Calculated properties

Within rev-vdW-DF2, a free-standing 2D crystal of α-SnO (4 layers) is found to have a cleavage energy of 0.42 J/m².

As_S (site 2 of 2) in trigonal Cd3SSeTe (P3m1, No. 156) (1 in 6) was studied in r²SCAN, where its substitution energy equals 1.96 eV.

Within PBE, triclinic Ir4Pd2ZnCuB4 (P1, No. 1) is found to have a volume of 12.4 Å³ per atom.

C15 ScAl2 (Fd-3m) was studied in PBEsol, where its density of states within about 0.4 eV of the Fermi level equals 0.542 states/eV per atom.

H_i× in orthorhombic BaSrNb2O6 (Cmmm, No. 65) (30-atom cell, from the pure elements) was studied in PBEsol, where its formation energy equals 1.39 eV.

CsRbSnCl6 (F-43m) was studied in PBEsol, where its volume equals 29.8 Å³ per atom.

Rb2KVF6 (Fm-3m) was studied in PBEsol, where its lattice constant a equals 8.785 Å. In experiments on it, a = 8.855 Å (elpasolite, powder diffraction).

Within LDA, a (10-10) slab of hexagonal InAlO3 (P63/mmc, No. 194) (5.6 Å film) is found to have an electron affinity of 4.92 eV.

Within PBE, the (100) surface of ZrO2 (P42/nmc) (3.6 Å film) is found to have an ionization potential of 6.25 eV.

Within HSE03, a free-standing 2D crystal of SnSi3H (with F for the outermost H) is found to have an electron affinity of 5.87 eV.

Within PBE+D3(BJ), a sheet of ZnTiSb2 (R3m) (1 layer) (remark: doubtful) is found to have an electron affinity of 4.25 eV.

S_I in CdI2-type MgI2 (1 in 18) was studied in PBE+D3(BJ), where its net spin moment of the cell equals 0.998 μB and its largest spin moment on one atom equals 0.384 μB.